Computed values

PBEsol run on Pd₃FeB₄ in Pm finished: average nearest-neighbor distance at the 7-coordinate Pd site = 2.345 Å
LDA run on Pd₂CoFeB₄ in Pm finished: average nearest-neighbor distance at the 7-coordinate Pd site = 2.358 Å